{"compound": "SrCa7Mn8O21", "space_group": "P1", "method": "r²SCAN+U", "Mn 3d PDOS per atom integrated over occupied states": 4.9, "EF-referenced center of mass of the occupied Mn 3d partial DOS [eV]": -4.39, "O 2p PDOS per atom integrated over occupied states": 5.2, "EF-referenced center of mass of the occupied O 2p partial DOS [eV]": -3.55}